AgPu(PO4)2 (P-1, No. 2)
functional: r²SCAN
conduction-band effective mass: 17.00 m0

K3TmY2S6 (C2/m, No. 12)
functional: r²SCAN+rVV10
conduction-band effective mass: 0.56 m0

Cu2HfTe2S (C2/m, No. 12)
functional: r²SCAN
conduction-band effective mass: 0.91 m0

Ge5Si11 (P1, No. 1)
functional: r²SCAN
conduction-band effective mass: 0.28 m0

double perovskite Ca2MgTeO6
functional: r²SCAN
conduction-band effective mass: 0.60 m0

KAlP2S6 (Fdd2)
functional: r²SCAN+rVV10
conduction-band effective mass: 0.73 m0

NaCd2Zn2P3 (R-3m, No. 166)
functional: r²SCAN
conduction-band effective mass: 0.32 m0

palladium selenite (Pnma, No. 62)
functional: r²SCAN
conduction-band effective mass: 1.20 m0

Fr2PtH4 (I4/mmm, No. 139)
functional: r²SCAN+rVV10
conduction-band effective mass: 0.49 m0

Cs2LiLa(BO3)2 (Pbcm)
functional: r²SCAN
conduction-band effective mass: 1.30 m0

LiBaCeS3 (Cmcm, No. 63)
functional: r²SCAN+rVV10
conduction-band effective mass: 0.59 m0

Ga3VO7 (R3m, No. 160)
functional: r²SCAN
conduction-band effective mass: 8.20 m0

LiCdPO4 (Pnma)
functional: r²SCAN
conduction-band effective mass: 0.47 m0

C7H11N3O5 (P21)
functional: r²SCAN+rVV10
conduction-band effective mass: 20.00 m0

Mn3O4F2 (C2/m, No. 12)
functional: r²SCAN+U
conduction-band effective mass: 1.30 m0

LiCe3S6 (Cmc21, No. 36)
functional: r²SCAN
conduction-band effective mass: 48.00 m0

LaTcO4Cl (C2/m)
functional: r²SCAN
conduction-band effective mass: 3.40 m0

GaSiS3 (P-31m, No. 162)
functional: r²SCAN+rVV10
conduction-band effective mass: 0.64 m0

C7H6N6O2 (P-1, No. 2)
functional: r²SCAN+rVV10
conduction-band effective mass: 12.00 m0

AsP2O7 (P1, No. 1)
functional: r²SCAN
conduction-band effective mass: 4.70 m0

Eu7H12Br2 (P-6)
functional: r²SCAN
conduction-band effective mass: 2.10 m0

InAlSb2 (R3m, No. 160)
functional: r²SCAN+rVV10
conduction-band effective mass: 0.15 m0

Cr3Cl5F (Cmmm, No. 65)
functional: r²SCAN+U+rVV10
conduction-band effective mass: 4.70 m0

ThZnPN (R-3m, No. 166)
functional: r²SCAN
conduction-band effective mass: 0.69 m0